At the binary-encounter-Bethe (BEB) theory on G0W0 levels//ωB97X-D3(BJ) level, gaseous Ir(NH2)3 (name: triamidoiridium) (remark: not checked against measurements) shows a total electron-impact ionization cross section Q_ion(8 eV) of 0.116 Å², a total electron-impact ionization cross section Q_ion(10 eV) of 1.27 Å², a total electron-impact ionization cross section Q_ion(12 eV) of 2.80 Å², a total electron-impact ionization cross section Q_ion(15 eV) of 4.99 Å², a total electron-impact ionization cross section Q_ion(20 eV) of 8.56 Å² and a total electron-impact ionization cross section Q_ion(30 eV) of 13.2 Å². At the binary-encounter-Bethe (BEB) theory on Hartree-Fock orbitals with an ωB97M-V threshold level, gaseous Ni(C2Me2)(CO)2 (name: (2-butyne)dicarbonylnickel) (remark: not checked against measurements; its ionization threshold is unsure) shows a total electron-impact ionization cross section Q_ion(8 eV) of 0.0192 Å² and a total electron-impact ionization cross section Q_ion(12 eV) of 1.03 Å².